First-principles data

When triclinic Zn2HgSe3 (P1, no. 1) is calculated with r2SCAN+D3(BJ) (remark: doubtful: the cell and its end members may not have kept one structure), the energy of mixing ΔE_mix (reference states: HgSe and ZnSe, both in space group P3221) is 33.37 meV per atom.

We ran rev-vdW-DF2 on triclinic ZnHg2Se3 (P1, no. 1) (remark: doubtful: the cell and its end members may not have kept one structure) and found that its energy of mixing ΔE_mix (reference states: HgSe and ZnSe, both in space group P3221) is 16.85 meV per atom.

When triclinic Zn5HgSe6 (P1, no. 1) is calculated with PET-OMat-S+D3(BJ) (machine-learned potential) (remark: doubtful: the cell and its end members may not have kept one structure), the energy of mixing ΔE_mix (reference states: HgSe and ZnSe, both in space group P3221) is 19.79 meV per atom.